Simulation summary

## an isolated pair of neutral Kr and Bi atoms, lowest electronic state found, classical scattering by the repulsive part of the potential, Bi striking Kr at rest, by laboratory energy
scalar-relativistic r2SCAN results
remark: not checked against measurements
nuclear stopping cross section (at 349 eV): 825 eV Å²
nuclear stopping cross section (at 1048 eV): 1540 eV Å²
nuclear stopping cross section (at 3494 eV): 2880 eV Å²
nuclear stopping cross section (at 10482 eV): 4690 eV Å²

## α-cristobalite SiO2(101) with a single-silanol density of 4.9 nm⁻², band of the scissor of NH2 bonded to Hf (one mode per cell) at the reacting site after the step O-HfCl3* + NH3 → O-HfCl2(NH2)* + HCl (earlier: HfCl4 binds at O-H and loses Cl as HCl), 1.6 nm² cell
rev-vdW-DF2 results
remark: such values missed their lab check in r2SCAN+rVV10; the product may have lower forms
harmonic wavenumber: 1493 cm-1

## fluorine incorporated in place of oxygen in an amorphous In-Ga-O network (In-to-Ga ratio of 1 to 1), mean over sites, Fermi level at the conduction band minimum, against ½F2 and ½O2
HSE results
remark: a learned potential made the glass; not checked against measurements; some sites trap no further electrons
formation energy (charge +1): -0.68 eV

## Si(100)-(2×1):H with one H on each dimer atom, etch step (*O)2(*SiH)SiH + H2O2(g) → (*O)2SiH(OH) + *SiH(OH) (H2O2 breaking the Si-Si dimer bond; O inserted in two of its back bonds), 1.18 nm² cell
HSE06-D3(BJ)//r2SCAN+rVV10 results
remark: not checked against measurements
adsorption energy before reaction (negative if bound): -0.27 eV
reaction energy (from the separated reactants to the product): -5.85 eV

## a-In2O3, O atom (bonded to 4 In at 2.13 to 2.20 Å), defect-free, quenched sample 2
r²SCAN results
remark: such values missed their lab check; a learned potential made the glass
quadrupole coupling C_Q of ¹⁷O: -1.93 MHz
field-gradient asymmetry η: 0.65

## the reaction SiHF2* → SiHF* + F* on Mo(110)
optB88-vdW//rev-vdW-DF2 results
remark: the same calculation in rev-vdW-DF2 missed its lab check
activation barrier from the adsorbed reactant: 0.49 eV

## reaction Cu(dmap)2* → Cu(dmap)* + dmap* on Al-terminated θ-CuAl2(001), dmap: 1-dimethylamino-2-propoxide
harmonic transition-state theory on rev-vdW-DF2 results
remark: this method missed its lab check on barriers; the saddle has no imaginary mode on a rigid slab
log10 of the forward rate constant in s⁻¹ (200 °C): 11.7
log10 of the forward rate constant in s⁻¹ (300 °C): 11.8
log10 of the forward rate constant in s⁻¹ (400 °C): 11.8
log10 of the backward rate constant in s⁻¹ (300 °C, per site at unit coverages): 1.5
log10 of the reaction probability per collision from the gas (300 °C): 0.0

## amorphous InZnO_x (In/Zn = 1/3), Zn atom (bonded to 5 O; 2.67 Å from the defect) at interstitial H (charge -1; as H on metal; nearest metals Zn at 1.7 Å, Zn at 1.7 Å, Zn at 2.5 Å, Zn at 2.7 Å and Zn at 2.8 Å)
r²SCAN results
remark: such values missed their lab check; a learned potential made the glass; usually not the lowest form at this charge
quadrupole coupling C_Q of ⁶⁷Zn: -12.5 MHz
field-gradient asymmetry η: 0.63

## isolated neutral Na–Hf diatomic system, lowest electronic state found, spin-unrestricted
scalar-relativistic Hartree-Fock results
remark: unlike r2SCAN's
net number of unpaired spins (0.9 Å apart): 3
net number of unpaired spins (1 Å apart): 3
net number of unpaired spins (1.1 Å apart): 3

## pseudomorphic tungsten on molybdenum (110)
GGA-PBEsol results
remark: the same calculation in r2SCAN+rVV10 missed its lab check on wetting
energy per atom to add monolayer 1 from the unstrained bulk metal (negative if it wets): 0.15 eV
energy per atom to add monolayer 2 from the unstrained bulk metal: 0.03 eV
energy per atom to add monolayer 3 from the unstrained bulk metal: 0.02 eV
change in surface energy from the first monolayer, against the bulk metal: 0.34 J/m²
binding energy per atom of the first monolayer against free atoms (positive if bound): 9.00 eV
energy per atom to bury the first monolayer under the substrate's top layer: -0.14 eV

## low-density amorphous structure of InGaZnO4 at 5.24 grams per cubic centimetre, O atom (bonded to 2 In and 2 Zn; 3.77 Å from the defect) at interstitial H (charge -1; as H on metal; nearest metals Ga at 1.6 Å, Zn at 1.8 Å, Ga at 3.0 Å, Zn at 3.2 Å and Ga at 3.3 Å)
r²SCAN results
remark: such values missed their lab check; a learned potential made the glass; usually not the lowest form at this charge
quadrupole coupling C_Q of ¹⁷O: 2.15 MHz
field-gradient asymmetry η: 0.56

## threefold-coordinated Ga with a dangling bond, bonded to two As and one O, near the interface of Al2O3 on the cation-terminated In0.5Ga0.5As(001) surface, 0.3 Å into the In0.5Ga0.5As from interface 2, the lower cation-terminated (001) face of In0.5Ga0.5As against Al2O3
HSE results
remark: one site in one model; this method missed its lab check
isotropic Ga-69 hyperfine coupling of the atom with the most spin (charge state 0): 3117.5 MHz

## LuNiAl2 (Cmcm), r2SCAN structure, axes a < c < b
r2SCAN with spin–orbit coupling + Boltzmann transport with a constant mean free path results
remark: not checked against measurements
transverse orbital magnetoresistance Δρ/ρ (averaged over three axes, with field times mean free path at 100 T nm): 1.3 %
transverse orbital magnetoresistance Δρ/ρ (averaged over three axes, with field times mean free path at 1000 T nm): 33 %
longitudinal orbital magnetoresistance Δρ/ρ (averaged over three axes, with field times mean free path at 100 T nm): 0.36 %
longitudinal orbital magnetoresistance Δρ/ρ (averaged over three axes, with field times mean free path at 1000 T nm): 8.6 %

## Ti(NMe2)4 adsorbed on θ-TaN(0001), with a full layer of NH in the places of the next N, coverage 1.12 per nm², intact
r2SCAN+rVV10 results
remark: an idealized termination
deformation energy of the surface: 0.02 eV
deformation energy of the adsorbate: 0.08 eV
interaction energy of the deformed adsorbate and surface: -0.92 eV
nonlocal dispersion term of the adsorption energy: -0.75 eV

## amorphous InGaO_x (In/Ga = 1/2), O atom (bonded to 2 In and 1 Ga at 1.87 to 2.16 Å), defect-free, quenched sample 1
HSE06 on r2SCAN geometries results
remark: such values missed their lab check; a learned potential made the glass
quadrupole coupling C_Q of ¹⁷O: 5.98 MHz

## titanium disilicide (Fddd, No. 70), vacancy-mediated Si self-diffusion jump, 2.52 Å jump with fractional vector 0.25, 0.07, 0.25, with a the shortest axis and c the longest
PBEsol + a wind-force scattering model results
remark: the same calculation in r2SCAN missed its lab check; its sign is often wrong in transition metals
electron-wind coefficient K, the wind's effective charge times the resistivity (negative if pushed along the electron flow) (current along the jump): -32 μΩ cm